{"compound": "Ag1 Al4 Pd3 Sr2", "space_group": "P-4m2", "method": "r2SCAN meta-GGA", "mass density [g/cm3]": 5.752, "mean nearest-neighbor separation [Å]": 2.710, "average distance from Ag to its 4 nearest neighbors [Å]": 2.587}
{"compound": "MgO2 (magnesium peroxide)", "space_group": "Pa-3", "system": "Au(Mg) center, 1 in 16", "method": "optB86b-vdW", "net magnetic moment of the simulation cell (spin only) [μB]": 0.999, "maximum spin magnetic moment on a single atom [μB]": 0.457}
{"compound": "Cr4 Fe1 Nb5 (110)", "space_group": "P4/mmm", "system": "8.6 Å film", "method": "DFT (PBEsol)", "DOS near EF (about ±0.2 eV) [states/eV per atom]": 1.110, "spin polarisation near the Fermi level [%]": -0.57, "maximum spin magnetic moment on a single atom [μB]": 1.044}
{"compound": "Sr2SbSnP", "space_group": "P-1", "method": "HSE06 hybrid DFT", "unit-cell edge length a [Å]": 4.438, "cell parameter along the b axis [Å]": 7.106, "lattice parameter c [Å]": 11.12}
{"compound": "Ir3 Ni4", "space_group": "I4/mmm", "system": "Ni(Ir)⁰ center (next to 4 Ir and 8 Ni), 35-atom cell", "method": "r2SCAN meta-GGA", "remark": "doubtful", "net magnetic moment of the simulation cell (spin only) [μB]": 18.66}
{"compound": "NiPS", "space_group": "Pca21", "system": "neutral Ni vacancy, 24-atom cell, from the pure elements", "method": "optB88-vdW", "remark": "doubtful: it includes the strain energy of another functional's geometry", "E_form [eV]": 2.18}
{"compound": "Ba2 Bi1 Li2 Sb1 (11-20)", "space_group": "P-6m2", "system": "7.4 Å film", "method": "TASK", "E_vac − E_VBM [eV]": 3.16}
{"compound": "La3ZrO", "space_group": "Pm-3m", "system": "neutral Zr vacancy, 40-atom cell", "method": "r2SCAN meta-GGA", "average outward relaxation of the first-neighbor shell around the defect [Å]": 0.033, "largest displacement magnitude among host-lattice atoms [Å]": 0.036}